Simulation summary

## a-InGaZnO₄, Zn atom (bonded to 5 O; 3.70 Å from the defect) at an O vacancy holding one H (charge +1; as H on metal; the missing O was bonded to 3 In and 1 Ga; nearest metals In at 2.1 Å, In at 2.2 Å, Ga at 2.3 Å, In at 2.3 Å and Ga at 3.3 Å)
HSE06 on r2SCAN geometries results
remark: such values missed their lab check; a learned potential made the glass
nuclear quadrupole coupling constant C_Q of ⁶⁷Zn: -8.9 MHz